DFT results

| Crystal | Symmetry | System | Theory | Result |
|---|---|---|---|---|
| RbCuCl3 | C2/c | neutral Cl vacancy (site 2 of 3), 40-atom cell | r2SCAN | total spin moment per cell 7 μB; largest atomic spin magnetic moment 0.577 μB |
| Hf2Ta3Nb3C8 | C2/m | N substituting for C (next to 1 Hf, 2 Nb and 3 Ta), 12.5% N | BLYP | average DOS within approximately ±0.4 eV of the Fermi level 0.300 states/eV per atom |
| Ru₂Sc₃Mg (110) | #123 | 4.5 Å thin film | PBEsol | work function φ 3.83 eV |
| Ta5W4Al | P4/mmm | - | PBEsol | average volume per atom 16.5 Å^3/atom |